Simulation summary

tetragonal Mg5RhAg [P4/mmm], ruthenium substitutional on rhodium, 1 of 4 replaced by DFT-PBEsol -> average DOS within approximately ±0.4 eV of the Fermi level 0.406 states/eV per atom
Au5AgSb [P4/mmm], neutral Au vacancy (10-fold site), 28-atom cell by DFT-PBEsol -> average DOS within approximately ±0.4 eV of the Fermi level 0.364 states/eV per atom